Simulation summary

At the PBEsol, with HSE06's band energies level, wurtzite ZnO [P6₃mc] (carriers: electrons) shows a momentum relaxation time τm of electrons of 51 fs, a magnitude of the Seebeck coefficient at an electron concentration of 10¹⁸ cm⁻³ in that model of 280 uV/K, a relative contribution of acoustic phonons to the resistivity for conduction electrons, to the nearest 5 per cent of 25 % and an n-type density-of-states effective mass from HSE06 bands of 0.25 mₑ.

According to PBEsol, with HSE06's band energies, CsSbO2 [C2/c] has a momentum relaxation time τm of electrons of 5 fs, a μn from full matrix elements, maximum over axes of 12 cm²/(V s), an n-type density-of-states effective mass from HSE06 bands of 1.69 mₑ and a product of the electron mobility and the 3/2 power of the relative DOS effective mass of 19 cm²/(V s).